DFT results

According to PET-OMAD-S (machine-learned potential), ZrIr2Pt (P4/mmm) has a ΔHf of -0.84 eV/atom.